1. Cs3SnPS7 [#2]: r2SCAN + SOC hole-band spin splitting 0.00 meV, linear spin-splitting coefficient for holes 0.00 eV Å, spin splitting ΔCB 0.00 meV, spin-splitting coefficient αCB 0.00 eV Å
2. HgTiMoO6 [P3]: r2SCAN electron band mass 1.20 m_e
3. Y3Ni11Ge4 [P63/mmc]: r2SCAN maximum ρλ over the transport axes 24.0 ×10⁻¹⁶ Ω m²
4. BaNi2Sn [#59]: r2SCAN total spin magnetic moment with spin-orbit coupling 0.19 μB per formula unit